DFT results

Task: estimate the r2SCAN+rVV10 on r2SCAN geometries result for cleavage through a sheet of Ir on Mo sites in the (100) plane of Mo (Im-3m) (2.52 Ir per nm² or 1 per 4 primitive cells of the plane, neutral cell, cut between atomic planes 1.58 Å apart) (remark: the same calculation in r2SCAN missed its lab check; r2SCAN probably overstates the clean faces' magnetism).
Answer: relaxed ΔW_sep per Ir atom (bulk-to-surface E_seg, negative if embrittling) -1.52 eV and relaxed (W_sep − W_sep,pure)/W_sep,pure -8.2 %